Al3P2As [I-4m2] by WC -> hole conductivity effective mass (directional harmonic mean) 0.304 m0
GeSiS4 [I-4, #82] by hybrid DFT (HSE06) (remark: doubtful) -> hole conductivity effective mass (directional harmonic mean) 1.220 m0
CdThBr6 [C2/m, #12] by LDA (VWN) -> hole conductivity effective mass (directional harmonic mean) 1.669 m0
AgAu5TaNbS8 [P-4m2, #115] by DFT (r2SCAN) -> hole conductivity effective mass (directional harmonic mean) 0.531 m0, highest zone-center phonon frequency of the computed cell 385.4 cm-1, mixing enthalpy with respect to P-4m2 Ag6TaNbS8 and P-4m2 Au6TaNbS8 1.85 meV atom⁻¹
NaScCdH6 [P-6] by r2SCAN+SOC -> hole conductivity effective mass (directional harmonic mean) 1.714 m0
GeSi11 [P-4m2, #115] by TPSS -> hole conductivity effective mass (directional harmonic mean) 0.222 m0
sodium tellurate [I-42m, #121] by DFT (r2SCAN) (remark: doubtful) -> hole conductivity effective mass (directional harmonic mean) 7.912 m0
K3Ag3AsP [R3m, #160] by r2SCAN+D4 -> hole conductivity effective mass (directional harmonic mean) 0.561 m0, highest zone-center phonon frequency of the computed cell 312.7 cm-1, mixing enthalpy with respect to R-3m K3Ag3P2 and R-3m K3Ag3As2 0.920 meV atom⁻¹
cesium hexafluoroscandate [I4/m, #87] by DFT (r2SCAN) -> hole conductivity effective mass (directional harmonic mean) 5.495 m0, highest zone-center phonon frequency of the computed cell 492.5 cm-1
Sc3InGa2N6 [Pmmm, #47] by DFT (r2SCAN) -> hole conductivity effective mass (directional harmonic mean) 0.280 m0
CdPbSe2 [Pmc2_1, #26] by SG4 -> hole conductivity effective mass (directional harmonic mean) 0.565 m0
Ag2SbAlS4 [I-4, #82] by DFT (r2SCAN) -> hole conductivity effective mass (directional harmonic mean) 0.731 m0
Ba2TlNbO6 [Fm-3m] by DFT (r2SCAN) (remark: doubtful) -> hole conductivity effective mass (directional harmonic mean) 0.665 m0
CsKLi2Cl4 [Cmmm] by DFT (PBEsol) (remark: doubtful) -> hole conductivity effective mass (directional harmonic mean) 1.377 m0
CaTl2GeSe4 [I-42m, #121] by BEEF-vdW -> hole conductivity effective mass (directional harmonic mean) 0.624 m0, C11 34.48 GPa, C12 10.21 GPa, C13 14.22 GPa, C33 58.33 GPa
Bi6O8S [R-3, #148] by AM05 (remark: doubtful) -> hole conductivity effective mass (directional harmonic mean) 1.662 m0
HgZn7S8 [P3m1, #156] by DFT (PBEsol) -> hole conductivity effective mass (directional harmonic mean) 0.535 m0, Voigt–Reuss–Hill shear modulus 31.19 GPa, Young's modulus E in the Hill approximation 82.24 GPa, C11 117.2 GPa, C12 57.34 GPa
SrCa2TeO6 [R-3, #148] by DFT (PBEsol) -> hole conductivity effective mass (directional harmonic mean) 2.616 m0, Voigt–Reuss–Hill shear modulus 55.06 GPa, Young's modulus E in the Hill approximation 140.6 GPa, C11 199.3 GPa, C12 81.96 GPa
Cd2Si2PSb2As [C2, #5] by DFT (PBEsol) (remark: doubtful: the gap is so narrow that the bands may be inverted) -> hole conductivity effective mass (directional harmonic mean) 0.082 m0
Pb3HfTi2O9 [P4mm, #99] by mBEEF (remark: doubtful: it relaxed to a cell whose proportions differ from the given one's by over 8%) -> hole conductivity effective mass (directional harmonic mean) 0.696 m0
NaLi2PBr6 [R-3, #148] by DFT (PBEsol) -> hole conductivity effective mass (directional harmonic mean) 2.516 m0, Voigt–Reuss–Hill shear modulus 9.21 GPa, Young's modulus E in the Hill approximation 22.98 GPa, C11 41.12 GPa, C12 11.97 GPa
CuAl3As2Se2 [P-4m2, #115] by DFT (r2SCAN) -> hole conductivity effective mass (directional harmonic mean) 0.498 m0, Voigt–Reuss–Hill shear modulus 37.53 GPa, Young's modulus E in the Hill approximation 96.39 GPa, C11 137.7 GPa, C12 31.02 GPa
Pb4Mg2S3Se3 [C2/m, #12] by DFT (r2SCAN) (remark: doubtful) -> hole conductivity effective mass (directional harmonic mean) 0.257 m0
Ag3AuSe2 [R32, #155] by DFT (PBEsol) -> hole conductivity effective mass (directional harmonic mean) 0.698 m0, Voigt–Reuss–Hill shear modulus 5.41 GPa, Young's modulus E in the Hill approximation 15.71 GPa, C11 85.77 GPa, C12 69.65 GPa
Li3SbS3Te [R3m, #160] by DFT (PBEsol) -> hole conductivity effective mass (directional harmonic mean) 1.470 m0, Voigt–Reuss–Hill shear modulus 4.70 GPa, Young's modulus E in the Hill approximation 11.90 GPa, C11 15.43 GPa, C12 4.51 GPa
La2GaSbTe6 [Cm, #8] by rVV10 -> hole conductivity effective mass (directional harmonic mean) 0.553 m0
K6F4BrCl [C2/m] by DFT (PBEsol) (remark: doubtful) -> hole conductivity effective mass (directional harmonic mean) 1.598 m0
KNa2PO4 [I-42m] by DFT (r2SCAN) (remark: doubtful) -> hole conductivity effective mass (directional harmonic mean) 4.465 m0
Pb4SeS2Te [Pmmm, #47] by DFT (r2SCAN) (remark: doubtful) -> hole conductivity effective mass (directional harmonic mean) 0.117 m0
Ag2Hg2P2Se3S5 [P1, #1] by rMS-RPBEl -> hole conductivity effective mass (directional harmonic mean) 0.774 m0
ZrSn2GeO8 [I-4, #82] by DFT (PBEsol) (remark: doubtful) -> hole conductivity effective mass (directional harmonic mean) 2.826 m0
MgCdZn2Te2S2 [Cm, #8] by DFT (r2SCAN) (remark: doubtful) -> hole conductivity effective mass (directional harmonic mean) 0.336 m0